compound; symmetry; system; theory; remark; result
wurtzite GaN; P63mc; Ge on Ga's site next to Li on Ga's site, charge -1; r2SCAN meta-GGA; such values missed their lab check, which had only other elements; "initial-state ΔE_B(Ga 2p) w.r.t. perfect crystal (avg. of 2 atoms at r = 2.7 Å from defect center, lower-valued of 2 site types at this r) -0.47 eV; average initial-state Ga 2p core-level shift (CLS, binding-energy scale) from pristine bulk for 2 atoms in the shell 2.7 Å from the defect center, higher in value of the shell's 2 environments -0.40 eV; Ga 2p ΔBE (initial state, defective minus perfect crystal, 2-atom average at 4.2 Å from the defect center) -0.66 eV; Ga 2p ΔBE (initial state, defective minus perfect crystal, 2-atom average at 4.5 Å from the defect center) -0.66 eV"
zincblende GaAs; -; complex formed by substitutional Sn on the Ga site and substitutional C on the As site, charge 0; r2SCAN meta-GGA; "such values missed their lab check, which had only other elements; one k-point can split like atoms by about 0.3 eV"; "Ga 2p ΔBE (initial state, defective minus perfect crystal, 3-atom average at 2.6 Å from the defect center) -0.04 eV; Ga 2p ΔBE (initial state, defective minus perfect crystal, 3-atom average at 5.3 Å from the defect center) 0.11 eV; Ga 2p ΔBE (initial state, defective minus perfect crystal, 2-atom average at 5.6 Å from the defect center) -0.11 eV"
beta-Ga2O3; C2/m; Ge on Ga's site next to interstitial H, charge 0, on the Ga site with 4 O at 1.84 to 1.87 Å; r2SCAN meta-GGA; such values missed their lab check, which had only other elements; initial-state Ga 2p BE shift vs. pristine bulk (one atom, 4.2 Å from defect center) 0.15 eV